Calculated properties

Q: What does rSCAN give for Ga2AlN2As (P3m1)?
A: The average DOS within approximately ±0.4 eV of the Fermi level is 0.124 states/eV per atom.

Q: What does PBE+D3(BJ) give for a Cl-on-S substitution in 1T-TaS₂ (P3̄m1, #164) (1 out of 18)?
A: The average DOS within approximately ±0.4 eV of the Fermi level is 0.339 states/eV per atom.

Task: estimate the PBEsol result for a Sc-on-Zr substitution in hexagonal As2 Ni1 Zr2 (P6₃/mmc, #194) (doped with 25% scandium).
Answer: average DOS within approximately ±0.4 eV of the Fermi level 0.307 states/eV per atom

Q: What does r2SCAN+SOC give for tetragonal C2 Hf2 N2 Ti1 Zr1 (P4/mmm, #123)?
A: The average DOS within approximately ±0.4 eV of the Fermi level is 0.249 states/eV per atom.